cubic CdTe, cobalt incorporated on the cadmium sublattice; r2SCAN+rVV10; net atomic charge of Co from Bader analysis, defect charge state 0: 0.63 e; net atomic charge of Co from Bader analysis, defect charge state -1: 0.39 e
1T-HfS2 (P-3m1), interstitial cobalt atom; r2SCAN+rVV10; net atomic charge of Co from Bader analysis, defect charge state +2: 1.05 e; net atomic charge of Co from Bader analysis, defect charge state +1: 0.75 e; net atomic charge of Co from Bader analysis, defect charge state -1: 0.30 e
CoCl2(10-14) with one added CoCl2 unit, added Co atom (originally bonded to 4 Cl) carrying 1 hfac (the surface has 1 Cl fewer), 1.49 nm² cell; r2SCAN+rVV10; atoms-in-molecules (AIM) Bader charge of Co: 1.28 e; total Bader charge on the ligands: -0.73 e; outward displacement of the Co atom: 0.53 angstrom; shortest Co-surface bond distance, d_min: 2.21 angstrom; number of remaining Co–surface bonds: 2
PbZrO3 (Pbam), Co on Zr's site; r²SCAN; net atomic charge of Co from Bader analysis, defect charge state +7: 1.71 e; net atomic charge of Co from Bader analysis, defect charge state -2: 1.37 e; net atomic charge of Co from Bader analysis, defect charge state -5: 0.38 e